First-principles data

| Formula | Theory | Formation energy (reference: atom in c-Si) [eV] | E_final − E_initial for the jump [eV] |
|---|---|---|---|
| Si jump around site 24 (Si-O-Si bond angles of 148° and 119°) along O-Si⁴⁺-O in Si(001)/SiO₂ interface model A | PET-MAD (a learned potential) | 4.06 | -0.275 |